We ran r²SCAN molecular dynamics on one impact of a neutral 4 eV Xe atom on bare Pt(111) (incident at 45° from the normal, on a line that passes 1.61 Å from Pt at the top and 1.20 Å from Pt at the top, slab at 0 K, depths below the host's highest atom, negative above it) (remark: one trajectory, not a mean) and found that its kinetic energy of the projectile (at 1.3 fs) is 4.06 eV, its kinetic energy of the projectile (at 27.2 fs) is 4.10 eV, its kinetic energy of the projectile (at 53.6 fs) is 4.12 eV, its kinetic energy of the projectile (at 80.1 fs) is 4.05 eV, its kinetic energy of the projectile (at 107.2 fs) is 3.53 eV and its kinetic energy of the projectile (at 130.8 fs) is 2.62 eV. We ran r²SCAN molecular dynamics on one impact of a neutral 50 eV Ar atom on Cl-passivated 2×1 Si(100) surface with each dimer atom capped by a single Cl (incident at 75° from the normal, on a line that passes 1.52 Å from Cl 1.9 Å above the top and 0.90 Å from Cl 1.9 Å above the top, slab at 0 K, depths below the host's highest atom, negative above it) (remark: one trajectory, not a mean) and found that its kinetic energy of the projectile (at 0.8 fs) is 50.01 eV, its kinetic energy of the projectile (at 5 fs) is 50.02 eV, its kinetic energy of the projectile (at 9.2 fs) is 50.03 eV, its kinetic energy of the projectile (at 13.4 fs) is 50.05 eV, its kinetic energy of the projectile (at 17.6 fs) is 50.04 eV and its kinetic energy of the projectile (at 21.7 fs) is 49.95 eV. When one impact of a neutral 25 eV F atom on fluorinated m-HfO2(-111) slab with F coverage of 18.3 nm⁻² (incident along the normal, on a line that passes 1.14 Å from F 1.0 Å above the top and 1.30 Å from Hf 0.5 Å below the top, slab at 0 K, depths below the host's highest atom, negative above it) is calculated with r²SCAN molecular dynamics (remark: one trajectory, not a mean), the kinetic energy of the projectile (at 26.7 fs) is 13.28 eV, the kinetic energy of the projectile (at 32.2 fs) is 11.76 eV, the kinetic energy of the projectile (at 39.6 fs) is 5.00 eV, the kinetic energy of the projectile (at 93.7 fs) is 0.60 eV, the kinetic energy of the projectile (at 177.8 fs) is 0.28 eV and the kinetic energy of the projectile (at 239.6 fs) is 0.30 eV. We ran r²SCAN molecular dynamics on one impact of a neutral 25 eV Ar atom on Mo(110), with half a layer of O in threefold hollows (2×1) (incident along the normal, on a line that passes 0.72 Å from O 1.1 Å above the top and 0.97 Å from Mo 0.1 Å below the top, slab at 0 K, depths below the host's highest atom, negative above it) (remark: one trajectory, not a mean) and found that its kinetic energy of the projectile (at 46.3 fs) is 2.99 eV, its kinetic energy of the projectile (at 60.9 fs) is 4.26 eV, its kinetic energy of the projectile (at 74.8 fs) is 4.53 eV, its kinetic energy of the projectile (at 88.6 fs) is 4.58 eV and its kinetic energy of the projectile (at 102.4 fs) is 4.58 eV. We ran r²SCAN molecular dynamics on one impact of a neutral 50 eV Ar atom on bare W(110) (incident along the normal, aimed at a point 0.1 Å from the highest W atom, on a line that passes 0.10 Å from W at the top and 1.48 Å from W 2.1 Å below the top, slab at 0 K, depths below the host's highest atom, negative above it) (remark: one trajectory, not a mean) and found that its kinetic energy of the projectile (at 0.8 fs) is 50.02 eV, its kinetic energy of the projectile (at 5 fs) is 49.99 eV, its kinetic energy of the projectile (at 9.2 fs) is 49.89 eV, its kinetic energy of the projectile (at 13.4 fs) is 49.00 eV, its kinetic energy of the projectile (at 17.7 fs) is 38.55 eV and its kinetic energy of the projectile (at 21.8 fs) is 2.98 eV. When one impact of a neutral 5 eV Ar atom on graphite(0001) (incident at 45° from the normal, on a line that passes 1.47 Å from C at the top and 0.92 Å from C at the top, slab at 0 K, depths below the host's highest atom, negative above it) is calculated with r²SCAN molecular dynamics (remark: the total energy wasn't well conserved; one trajectory, not a mean), the kinetic energy of the projectile (at 80.6 fs) is 2.48 eV, the kinetic energy of the projectile (at 98.8 fs) is 2.64 eV, the kinetic energy of the projectile (at 117 fs) is 2.72 eV, the kinetic energy of the projectile (at 135.2 fs) is 2.74 eV and the kinetic energy of the projectile (at 153.3 fs) is 2.75 eV. When one impact of a neutral 25 eV H atom on monolayer of MoS2 (incident along the normal, on a line that passes 1.44 Å from S at the top and 1.89 Å from S at the top, slab at 0 K, depths below the host's highest atom, negative above it) is calculated with r²SCAN molecular dynamics (remark: one trajectory, not a mean), the kinetic energy of the projectile (at 5.6 fs) is 24.42 eV, the kinetic energy of the projectile (at 6.1 fs) is 24.45 eV, the kinetic energy of the projectile (at 7.4 fs) is 24.63 eV, the kinetic energy of the projectile (at 9.3 fs) is 24.96 eV, the kinetic energy of the projectile (at 10.2 fs) is 25.11 eV and the kinetic energy of the projectile (at 12 fs) is 25.00 eV. We ran r²SCAN molecular dynamics on one impact of a neutral 35 eV Ar atom on amorphous Si3N4 with NH2 and NH (rearranged configuration) (incident along the normal, aimed at a point 0.1 Å from the middle of the widest gap between the top atoms, on a line that passes 1.87 Å from H 2.1 Å below the top and 0.54 Å from N 3.1 Å below the top, slab at 0 K, at the moment of the greatest force on the projectile) (remark: the total energy wasn't well conserved; one trajectory, not a mean; a learned potential made the glass) and found that its kinetic energy of the projectile is 17.44 eV.